Simulation summary

compound	space group	case	functional	remark	result
ferroelectric orthorhombic ZrO₂	-	Agᵢ defect	DFT-HSE06	a further charge may be stable; a lower state may be missing; the carriers may be the host's own; this method missed its lab check	highest stable charge state 3 e; lowest stable charge state q -1 e
HfO₂	Pca2₁	Ir_Hf defect	DD-RSH-CAM	the carriers may be the host's own; a charge may not be stable	highest stable charge state 3 e
YAG (Y₃Al₅O₁₂)	-	Tiᵢ defect	DD-RSH-CAM	a lower state may be missing; this method missed its lab check	highest stable charge state 4 e; lowest stable charge state q -2 e
InP	-	As_In defect	r2SCAN+rVV10 with HSE06 band edges	-	highest stable charge state 2 e; lowest stable charge state q 0.00 e
alpha-GeTe	R3m	Fᵢ defect	DD-RSH-CAM	a lower state may be missing; this method missed its lab check	highest stable charge state 0.00 e; lowest stable charge state q -1 e
HfZrO₄	P1̄	Bi_Zr defect, alloy with an ordered atomic arrangement	DFT-HSE06	this method missed its lab check	highest stable charge state 1 e; lowest stable charge state q -1 e
anatase (TiO₂)	-	Ruᵢ defect	DD-RSH-CAM	a lower state may be missing; a further charge may be stable; this method missed its lab check	highest stable charge state 6 e; lowest stable charge state q 0.00 e
ZnInGaO4	R3m	K on Ga's site	r2SCAN with HSE06 band edges	a further charge may be stable	highest stable charge state 0.00 e; lowest stable charge state q -2 e